crystal; space group; functional; lowest d-d exciton energy (BSE) [eV]
calcium bismuth manganese oxide (Ca2BiMnO6); Cmc21; the spin-polarised Bethe-Salpeter equation (on G0W0's levels from HSE06); 1.47